| formula | case | functional | ΔV on adding one K atom [Å3] | difference in total cell magnetic moment (with minus without one interstitial K atom) [Bohr magnetons] |
|---|---|---|---|---|
| orthorhombic magnesium silicon nitride | interstitial K (K_{i}) | r²SCAN | 23.2 | 0.00 |